First-principles data

## SeTe3W2, free-standing 2D crystal, +1.5% in-plane uniaxial strain perpendicular to the shortest lattice vector
GGA-PBE results
lattice constant a: 3.481 Å
lattice constant b: 6.129 Å
mean distance to the nearest neighbour: 2.648 Å
height between the outermost atoms: 3.686 Å
shortest distance from Se to its first shell of neighbours: 2.562 Å
longest distance from Se to its first shell of neighbours: 2.565 Å

## rhombohedral K2NbO6Ta (R3m), biaxial ε∥ = -1.5%, (0001) plane
DFT-LDA results
lattice constant a: 5.497 Å
lattice constant c: 13.85 Å
density: 6.160 g/cm³